Computed values

Au2CuSb [No. 123] by LDA → density of states within about 0.2 eV of the Fermi energy 0.340 states/eV per atom, mean carrier speed at the Fermi energy 7.801 10⁵ m/s
Zr3Fe2Ni [No. 139] by PBEsol → cell volume per atom 15.5 A^3/atom
BaSrCr4O8 [P-31m] by r2SCAN → density of states within about 0.4 eV of the Fermi energy 0.377 states/eV per atom, spin polarisation near the Fermi level 99.98 %, highest spin moment of any atom 2.868 μ_B
SrMgZn2In2 [No. 164] by r2SCAN → formation energy from the elements -0.29 eV per atom
carbon diselenide [No. 64] by PBEsol+D3 (remark: doubtful: it includes the strain energy of another functional's geometry) → E − E(P42/mnm) -28.61 meV per atom
CuC6F5 [Cmcm] by r2SCAN+D3(BJ) → formation energy from the elements -0.67 eV per atom
GeH8 [I-4m2], at 1 GPa by rev-vdW-DF2 → computed minimum direct band gap 6.217 eV
Ta2Ir [No. 139], -1% axial strain in the [001] direction by HSE06 → density of states within about 0.2 eV of the Fermi energy 0.757 states/eV per atom, mean carrier speed at the Fermi energy 4.386 10⁵ m/s
AuInGeSe2S2 [C2], +0.8% uniaxial strain along [100] by mTASK → computed bandgap energy 1.82 eV
MgCdHg2Se4 [No. 156], ordering with P3m1 symmetry, 10% of pairs unlike by PET-OMat-S (machine-learned potential) → cell volume per atom 29.6 A^3/atom
Sc2AlInSe6 [No. 8] by rev-vdW-DF2 → cell volume per atom 24.6 A^3/atom
chalcopyrite CdSnP2 [I-42d], +3.6% shear strain between [110] and [001] by B3LYP → computed minimum direct band gap 1.320 eV [experiment: unstrained CdSnP2 (I-42d): band gap 1.14 eV]
CaSnTeO6 [No. 149], +1% axial strain in the [1-100] direction by HSE06 → lattice parameter a 5.307 angstrom, unit-cell parameter c 5.030 angstrom, ρ_calc 5.214 g/cm³, average nearest-neighbor distance ⟨d_NN⟩ 1.994 angstrom, shortest center-to-vertex distance in the Ca coordination polyhedron 2.415 angstrom, distance from Ca to its farthest first-shell neighbor 2.429 angstrom
Fe3CoSi4 [No. 146], +2.4% isotropic strain within the (0001) plane by MACE-MPA-0 (machine-learned potential) → cell volume per atom 11.0 A^3/atom
HfCo2NiSi5 [No. 156], +1.6% axial strain in the [0001] direction by MS2 → density of states within about 0.2 eV of the Fermi energy 0.366 states/eV per atom
Sn3As4 [P-43m], at 3 GPa by LDA → hole effective mass (harmonic mean over directions) 0.315 m0